First-principles data

formula, symmetry, method, crystallographic density D_x [g cm⁻³], E_coh per atom [eV per atom], DOS at the Fermi level [per eV per atom]
NiAuZn, No. 129, r²SCAN+rVV10, 13.16, 3.60, 0.529